Simulation summary

formula & space group & functional & result & experiment \\
\hline
Hf3CoN & No. 63 & r2SCAN & D_calc 13.10 g cm⁻³; E_hull (compound itself excluded from the hull) -22 meV/atom; cohesive energy of the solid 6.78 eV/atom; Fermi-level density of states 0.35 per eV per atom & - \\
lithium zinc nitride & No. 216 & r2SCAN & D_calc 4.98 g cm⁻³; E_hull (compound itself excluded from the hull) -96 meV/atom; cohesive energy of the solid 3.00 eV/atom & density 4.61 g/cm³ (antifluorite type) \\
hexagonal MnNiGe & P63/mmc & r2SCAN & D_calc 7.89 g cm⁻³; E_hull (compound itself excluded from the hull) 39 meV/atom; cohesive energy of the solid 4.21 eV/atom; Fermi-level density of states 0.31 per eV per atom & - \\
Lu3Ru & No. 62 & r2SCAN & D_calc 10.72 g cm⁻³; E_hull (compound itself excluded from the hull) -20 meV/atom; cohesive energy of the solid 5.19 eV/atom; Fermi-level density of states 0.53 per eV per atom & - \\